DFT results

We ran r²SCAN on an ultrathin sheet of SnCdTe2 and found that its calculated Eg is 1.3 eV.
When orthorhombic TaMnB2 (space group #38) (-0.75% isotropic strain within the (010) plane) is calculated with PW91, the calculated Eg is 0.0 eV.